Computed values

We ran PBEsol on HSE06 geometries on Ti at a substitutional site in Si (charge -1, spin 1/2, about D2d symmetry, nucleus: Si with 4 Si at 2.33 to 2.36 Å, 3.89 Å from the atom with the most spin, mean of 8 alike) (remark: sensitive to the k-mesh) and found that its local spin population from Voronoi analysis is 0.007 electrons.